Calculated properties

crystal; space group; system; method; remark; result
GaScO₃; C2/m, No. 12; -; PBE; -; ΔE_f -2.7 eV/atom
MgScInC₂; P-4m2, No. 115; -; PBEsol; -; K_0 87 GPa
Al2GaAs3; I-4m2; (100) surface, 10.0 Å film; PBEsol; -; γ_surf 0.8 J/m²
(10-10) BaTaS₃ surface; P6₃/mmc, No. 194; film thickness 11.7 Å; PBE; doubtful; average DOS within approximately ±0.2 eV of the Fermi level 0.292 states/eV per atom